DFT results

the monoclinic N₅Sc₄Ta (1 0 1) surface (No. 12) was studied in r²SCAN, where its work function equals 2.11 eV.
Within r²SCAN, the tetragonal Be₂CoNi (3 1 1) surface (No. 123) (spin-paired calculation) is found to have a work function of 4.69 eV.
the monoclinic Nb₂Ti (0 1 0) surface (No. 11) was studied in r²SCAN+rVV10, where its work function equals 4.64 eV.
the orthorhombic Ge₄Nd₄PbSnZn₁₂ (0 1 0) surface (No. 25) was studied in r²SCAN, where its work function equals 3.81 eV.